Computed values

With HSE, we obtain for C substituting for Si close to the interface between SiO$_2$ and 4H-SiC(1$\bar{1}$00) (4H-SiC side of interface 1, depth 2.0 Å, site with 4 C neighbors) (remark: one site in one model; this method missed its lab check) a transition level above valence band of 4H-SiC (+1/0) of 0.44 eV, a transition level below conduction band of 4H-SiC (+1/0) of 2.69 eV, a transition level above valence band of amorphous SiO2 (+1/0) of 2.59 eV, a transition level below conduction band of amorphous SiO2 (+1/0) of 4.88 eV, a transition level above valence band of 4H-SiC (0/-1) of 3.08 eV and a transition level below conduction band of 4H-SiC (0/-1) of 0.05 eV. Calculations on the reaction [C4H9S]* + Ru(EtCp)(dmpd) → dmpd* + [C4H9S]Ru(EtCp) (Ru(EtCp)(dmpd) = (2,4-dimethylpentadienyl)(ethylcyclopentadienyl)ruthenium) at a full inhibitor layer of butanethiol (bound by BuSH → C4H9S* + ½ H2; 5.6 per nm²), less one molecule per cell, on bare TiN(100) (1.78 nm² cell, gas at 10 Pa) with transition-state theory on optB88-vdW//r²SCAN+rVV10 (remark: not checked against measurements; from a constrained structure, not a true saddle; its electronic state is in doubt; the final products' energy is unknown; the reference layer relaxed to a lower form; with estimated vibrations) yield a log10 of the net rate per site in s⁻¹, ignoring competing reactions (150 °C) of -62.5, a log10 of the net rate per site in s⁻¹, ignoring competing reactions (250 °C) of -50.8 and a log10 of the net rate per site in s⁻¹, ignoring competing reactions (350 °C) of -42.9. With r²SCAN on r²SCAN+rVV10 geometries, we obtain for an unsupported (001) nanosheet comprising 2 cationic layers of orthorhombic Pca21-ZrO$_2$ (polar c axis, 2 O replaced by 2 F apiece on each surface per 27 Å² cell, faces labeled by the as-cut polarization) (remark: not checked against measurements; the film left that phase as it relaxed, and what it became depends on the search) an excess energy per surface area (mean of both faces, relative to the crystal and free HF and H2O at 0 K) of -1.571 J/m², an energy relative to the bulk monoclinic (P21/c) phase and free HF and H2O at 0 K of -1258.7 meV per cation and a vacuum level at the polarization's positive face minus that at its negative face of 0.00 eV. Calculations on SiHCl$_3$ on the wurtzite ZnO(10$\bar{1}$0) facet, hydroxylated with 3.0 terminal and 3.0 bridging OH per nm² and carrying 3.0 H$_2$O per nm² (not dissociated, surface concentration 0.75E14 cm-2) with rev-vdW-DF2//r²SCAN+rVV10 (remark: not checked against measurements; at best metastable, as a reacted form is lower in r2SCAN+rVV10; a bond of the surface opens) yield an adsorption energy (negative if bound) of -0.68 eV. Calculations on monoclinic (P21/c) ZrO2 with La on 12.5% of the cation sites and compensating vacancies on 3.12% of the O sites, with the dopants filling adjacent cation planes in turn, normal to the polar phase's a axis (Zr$_{28}$La$_4$O$_{62}$ supercell, cell shape and volume relaxed to zero stress) with HSE (remark: not checked against measurements) yield a mean optical permittivity of 4.44. With LAK on r²SCAN geometries, we obtain for an O atom (neighbours Ga at 1.81 Å (which has 3 O), Zn at 1.99 Å (5 O), Zn at 2.03 Å (3 O), Zn at 2.11 Å (4 O); 2.68 Å from the defect) at an O vacancy holding one H (charge 0; as H on metal; the missing O was bonded to 2 Ga and 1 Zn; nearest metals Zn at 1.6 Å, Ga at 1.8 Å, Zn at 3.0 Å, Ga at 3.0 Å and Zn at 3.4 Å) in amorphous Ga-Zn mixed oxide with a molar Ga-to-Zn ratio of 1:2 (remark: not checked against measurements; a learned potential made the glass; this form is never the stable one in HSE06) an isotropic ¹⁷O hyperfine coupling of -37.6 MHz, a principal ¹⁷O hyperfine value (smallest in size) of -22.9 MHz, a principal ¹⁷O hyperfine value (middle in size) of -23.3 MHz and a principal ¹⁷O hyperfine value (largest in size) of -66.4 MHz. With transition-state theory on r²SCAN+rVV10, we obtain for the reaction HfCl4 → HfCl3* + Cl* at a full inhibitor layer of trimethylamine (bound by NMe3 → C3H8N* + ½ H2; 3.4 per nm²), less one molecule per cell, on clean W(110) (A = 1.48 nm², P = 10 Pa) (remark: not checked against measurements; the inhibitors move aside, over an unknown barrier; with estimated vibrations) a log10 of the reverse rate constant in s⁻¹ (250 °C) of 11.9 and a log10 of the forward rate per site in s⁻¹, ignoring the reverse reaction (250 °C) of 4.1. Calculations on a V$_{Ga}$ center in IGZO [P2/m] (Ga and Zn ordered in rows, charge -3, atom: Zn with 5 O at 1.96 to 2.09 Å, 3.0 Å from the defect) with HSE06 ΔSCF on r²SCAN geometries (remark: such values missed their lab check, which had only other elements) yield a core-level Zn 2p binding-energy shift (relative to the perfect crystal) of -1.37 eV. Calculations on the gas-phase reaction CH3NCHC(CH2)OH → CH2NCHC(CH2)OH + H with optB88-vdW//PBE0-D3(BJ) (remark: not checked against measurements) yield a reaction enthalpy at 298 K of 335.4 kJ/mol. Calculations on the surface reaction BHF$_2$_ads → BHF_ads + F_ads on single-crystal Mo(321) with r²SCAN+rVV10//rev-vdW-DF2 (remark: the same calculation in rev-vdW-DF2 missed its lab check) yield an activation barrier from the adsorbed reactant of 0.09 eV and an energy of the transition state relative to the gas-phase reactant of -1.32 eV. With HSE06-D3(BJ)//r²SCAN+rVV10, we obtain for the etch step (*O)3SnF + HCl(g) → (*O)2SnClF···*OH (HCl adding across the Sn-O back bond; Sn in place of the reacting Si atom) on α-cristobalite SiO$_2$(101) slab terminated by 4.9 single Si–OH groups per nm² of surface (1.63 nm² surface cell) (remark: r2SCAN+rVV10 missed its lab check on barriers) an activation barrier (from the adsorbed state) of 0.31 eV, a transition-state energy (relative to the separated reactants) of -0.18 eV and a reverse barrier of 0.86 eV. Calculations on the reaction [C2H5O]* + HfCl4 → Cl* + [C2H5O]HfCl3 at a full inhibitor layer of ethanol (bound by EtOH + OH* → C2H5O* + H2O; 5.9 per nm²) on a-HfO$_2$ with a surface OH coverage of 6.7 per nm² (A = 1.19 nm², P = 10 Pa) with transition-state theory on HSE06-D3(BJ)//r²SCAN+rVV10 (remark: not checked against measurements; from a constrained structure, not a true saddle; in the adsorbed product the ligand only bridges to the surface; one patch of a glass that a learned potential made; the top may be a constrained point on the way into the layer; with estimated vibrations) yield a log10 of the net rate per site in s⁻¹, ignoring competing reactions (150 °C) of 1.3, a log10 of the net rate per site in s⁻¹, ignoring competing reactions (250 °C) of 0.9 and a log10 of the net rate per site in s⁻¹, ignoring competing reactions (350 °C) of 0.7. With RPBE//r²SCAN+rVV10, we obtain for the removal of one surface atom as InCl3(g) on pristine InP(110) after adsorption of 6.1 HCl/nm² (1.47 nm² surface cell) (remark: not checked against measurements; a rebuilt layer, which a real surface needn't reach; an upper bound) a removal energy (at the easiest site found, with any ligands taken from the surface) of 1.58 eV. With r²SCAN-D4//ωB97X-D3(BJ), we obtain for the gas-phase dissociative electron attachment e⁻ + HfCp2(OMe)2 → HfCp2(OMe)⁻ + OCH3 (remark: not checked against measurements) a thermochemical threshold energy at 0 K of 4.08 eV. Calculations on the reaction Si2H6(g) → SiH3* + SiH3* (dissociative adsorption; SiH3 goes to the Si atom and SiH3 to the Ge atom) at the two atoms of one dimer (bare Si and bare Ge) on otherwise H-covered Si(001) with a (2×1) reconstruction (2.36 nm² surface cell) with ωB97M-V//r²SCAN+rVV10 with a CCSD(T) cluster correction (remark: not checked against measurements) yield an adsorption energy before reaction (negative if bound) of -0.57 eV and a reaction energy (from the separated reactants to the product) of -2.55 eV. With rev-vdW-DF2, we obtain for the reaction IrH(CO)4(g) + 9/4 O2(g) → Ir(s) + 4 CO2(g) + 1/2 H2O(g) (remark: this method missed its lab check, putting depositions too far uphill) an electronic reaction energy of -11.40 eV, a reaction free energy with each gas at 1 bar (200 °C) of -11.60 eV, a reaction free energy with each gas at 1 bar (300 °C) of -11.67 eV and a reaction free energy with each gas at 1 bar (400 °C) of -11.75 eV. Calculations on the product complex of the gas-phase abstraction Nb(CH3)3Cl2 + SiH3 → Nb(CH3)3Cl + SiH3Cl (doublet) with PW6B95-D3(BJ)//ωB97X-D3(BJ) (remark: not checked against measurements) yield an enthalpy at 298 K relative to the separated reactants of -65.5 kJ/mol. With rev-vdW-DF2, we obtain for the reaction Al(N(CH3)2)(Cp)* → Al(N(CH3)2)* + (Cp)* on Al-terminated Al3Ta(110) (remark: this method missed its lab check) an activation barrier from the adsorbed reactant of 1.28 eV. With HSE06 on r²SCAN geometries, we obtain for an ordered alloy with beryllium at a site fraction x = 1/16 on the silicon sublattice of silicon [Fd$\bar{3}$m] (neutral Si$_{15}$Be supercell, space group F$\bar{4}$3m, (111)[11$\bar{2}$] shear, all other stress components relaxed) (remark: on a coarse k-mesh that may miss the band edges) a band gap (from the highest filled to the lowest empty level, so zero if the guest adds carriers, at r2SCAN's highest stress) of 0.00 eV. With ωB97M-V//ωB97X-D3(BJ), we obtain for the gas-phase reaction e + Rh(NH$_2$)$_3$ → NH$_2$⁺ + Rh(NH$_2$)$_2$ + 2e (remark: not checked against measurements) a thermochemical threshold energy at 0 K of 13.81 eV. Calculations on a P$_{Al}$ center in α-aluminum oxide [R$\bar{3}$c] (isotropic average, with 1e20 neutral defects per cm³) with r²SCAN + T-matrix and Boltzmann transport (remark: this method missed its lab check) yield a lattice thermal conductivity at 200 K of 54.4 W/(m K), a lattice thermal conductivity at 400 K of 23.0 W/(m K) and a lattice thermal conductivity at 600 K of 15.4 W/(m K). Calculations on a single Ru adatom on the Al/Ru-terminated surface of the Os$_2$Al$_3$-type Ru$_2$Al$_3$(112) slab (unreconstructed surface, lowest-energy termination) with r²SCAN (remark: this method missed its lab check on pure metals' adatoms; a lower path may exist; uses lower magnetic states in which it wasn't relaxed; this ideal face wouldn't be stable in equilibrium) yield a migration barrier (across [-110]) of 1.82 eV and an activation energy of diffusion, formation plus migration (across [-110], stoichiometric crystal at 300 °C) of 2.87 eV. Calculations on a freestanding 2.35-nm-thick (110)-oriented thin film of niobium metal [Im$\bar{3}$m] (10 monolayers) with r²SCAN yield a relaxed interlayer spacing (layers 1 and 2 from the top) of 2.242 Å, a relaxed interlayer spacing (layers 2 and 3 from the top) of 2.355 Å and a relaxed interlayer spacing (layers 3 and 4 from the top) of 2.339 Å. Calculations on an O atom (bonded to 1 In, 1 Ga and 2 Zn; 3.83 Å from the defect) at interstitial H (charge -1; as H on metal; nearest metals In at 1.8 Å, Zn at 1.9 Å, Ga at 2.7 Å, In at 2.9 Å and In at 3.3 Å) in amorphous oxide with a metal composition of In:Ga:Zn = 3:1:1 with r²SCAN (remark: not checked against measurements; a learned potential made the glass; usually not the lowest form at this charge; without the cell's charged background, about 0.2 eV higher per unit of positive charge; with the core hole its sign may differ) yield an initial-state O 1s binding-energy shift (relative to its element's mean in the defect-free film) of 0.36 eV and an initial-state O 1s binding-energy shift (relative to the same atom without the defect) of -0.11 eV.